Formula; Space group; Theory; C_abs/V of a small sphere in water (400–700 nm) [μm²/μm³]; C_abs/V of a small sphere in water (700–1350 nm) [μm²/μm³]
Hf2NbIr; P4/mmm; r2SCAN; 17; 3.8
La2Au4SnBi; P-3m1; r2SCAN; 16; 6.0